First-principles data

| Compound | Space group | Case | Method | Ionization energy [eV] |
|---|---|---|---|---|
| t-HfO₂ | - | (100) surface, 3.6 Å thick layer | revPBE | 6.08 |
| HfSiO4 | F-43m | (110) surface, 8.7 Å film | PBE | 5.90 |
| Sc₂O₃ | R-3c | (0001) surface, 9.6 Å thick layer | HSE06 | 9.08 |
| zinc-blende SiGe | F-43m | (110) surface, 9.9 Å film, hydrogen-capped | PBE | 4.55 |